DFT results

bare monoclinic ZrO2(-111), surface Zr atom (bonded to 6 O, and to O of the adsorbate; 1.0 Å below the adsorbate-free surface's top heavy atom; one of 2 alike) beside intact adsorbed acetylacetone (enol), coverage 0.75 per nm² by PBEsol ΔSCF on r2SCAN+rVV10 geometries (remark: its lab check passed, but had no case like this; at best metastable, as a reacted form is lower; less sure for a transition metal in a compound) -> XPS chemical shift of Zr 3d5/2 from the substrate component 0.03 eV